DFT results

| crystal | symmetry | method | remark | volume [A^3/atom] |
|---|---|---|---|---|
| Sr2PdIn2Sn4 | I4/mmm | r²SCAN+D3(BJ)-ATM | - | 26.9 |
| Ag3 K2 Li1 O8 V2 | P-4 | MACE-MPA-0+D3(BJ) (machine-learned potential) | doubtful: it relaxed to a cell whose proportions differ from the given one's by over 8% | 14.8 |
| Cs2Rb2Ag2PAs | Pm | r2SCAN | - | 34.2 |
| PdNi2Al3 | P4/mmm | MACE-MPA-0 (machine-learned potential) | - | 12.8 |